Computed values

## Co (space group Fm-3m), Mn-Mn pair (Mn on Co's site), 108-site supercell, 2.60 Å apart, on lattice sites 2.48 Å apart, sharing 4 host neighbours, parallel moments
r²SCAN results
excess relaxation volume of the pair over the two separated defects combined: 0.2 Å^3
maximum host-atom displacement: 0.06 Å
Bader charge on Mn: 0.47 e
minimum Mn-Co distance: 2.49 Å
Mn off-site displacement: 0.06 Å

## Cu (space group Fm-3m), H-P pair (interstitial H and P on Cu's site), 108-site supercell, 2.39 Å apart, sharing no host neighbours, H beside 5 Cu
r²SCAN results
excess relaxation volume of the pair over the two separated defects combined: 1.6 Å^3
maximum host-atom displacement: 0.13 Å
Bader charge on H: -0.27 e
minimum H-Cu distance: 1.62 Å
Bader charge on P: -0.52 e
minimum P-Cu distance: 2.38 Å

## copper dialuminide (CuAl2) (space group I4/mcm, no. 140), C–C interstitial–interstitial complex, θ phase, 96-site supercell, C–C distance 5.16 Å, no common host neighbours, each C coordinated by 4 Al
r²SCAN results
excess relaxation volume of the pair over the two separated defects combined: 0.0 Å^3
maximum host-atom displacement: 0.30 Å
net Bader charge of carbon, the lower of its 2 different values: -2.64 e
q_Bader(C), higher of 2 distinct values: -2.62 e
d_min(C–Al), lower of 2 distinct values: 1.94 Å
shortest C-Al interatomic distance, higher of 2 distinct values: 1.95 Å

## iridium (Ir) (space group Fm-3m, no. 225), Al_Ir + H_i defect complex, 3.31 Å pair in a 108-site cell, 3 host atoms common to both first shells, H–Ir coordination number 6
r²SCAN results
excess relaxation volume of the pair over the two separated defects combined: 0.0 Å^3
maximum host-atom displacement: 0.04 Å
Bader charge on Al: 2.24 e
minimum Al-Ir distance: 2.71 Å
Al off-site displacement: 0.01 Å
Bader charge on H: 0.01 e

## aluminium (Al) (space group Fm-3m, no. 225), B-N interstitial pair, 108-atom host supercell, solutes separated by 1.52 Å, 3 host atoms adjacent to both, 6 aluminum atoms around B and 4 around N
r²SCAN results
excess relaxation volume of the pair over the two separated defects combined: -2.3 Å^3
maximum host-atom displacement: 0.28 Å
Bader charge on B: -1.83 e
minimum B-Al distance: 2.14 Å
Bader charge on N: -2.61 e
minimum N-Al distance: 1.92 Å

## Ta (space group Im-3m), H-N pair (interstitial H and interstitial N), 108-site supercell, 2.57 Å apart, sharing 2 host neighbours, H beside 4 Ta, N beside 6 Ta
r²SCAN results
excess relaxation volume of the pair over the two separated defects combined: 0.0 Å^3
maximum host-atom displacement: 0.37 Å
Bader charge on H: -0.69 e
minimum H-Ta distance: 1.91 Å
Bader charge on N: -1.77 e
minimum N-Ta distance: 2.02 Å

## molybdenum (Mo) (space group Im-3m, no. 229), complex of substitutional Al_Mo with off-centre F_Mo, 3.77 Å pair in a 108-site cell, parent sites 4.46 Å apart, 2 host atoms common to both first shells, F–Mo coordination number 5
r²SCAN results
excess relaxation volume of the pair over the two separated defects combined: -0.2 Å^3
maximum host-atom displacement: 0.09 Å
Bader charge on Al: 1.03 e
minimum Al-Mo distance: 2.76 Å
Al off-site displacement: 0.01 Å
Bader charge on F: -0.79 e

## elemental ruthenium (Ru) (space group P63/mmc, no. 194), pair of substitutional aluminum atoms on the Ru sublattice, 96-site supercell, pair separation 2.74 Å, lattice-site separation 2.65 Å, 4 common host neighbors
r²SCAN results
excess relaxation volume of the pair over the two separated defects combined: -0.1 Å^3
maximum host-atom displacement: 0.04 Å
Bader charge on Al: 1.96 e
minimum Al-Ru distance: 2.64 Å
Al off-site displacement: 0.05 Å

## elemental rhodium (Rh) (space group Fm-3m, no. 225), O–O interstitial–interstitial complex, pair at 3.21 Å in a cell of 108 lattice sites, no bridging host atoms, 4 Rh in the first shell of each O
r²SCAN results
excess relaxation volume of the pair over the two separated defects combined: -0.1 Å^3
maximum host-atom displacement: 0.28 Å
Bader charge on O: -0.86 e
minimum O-Rh distance: 1.91 Å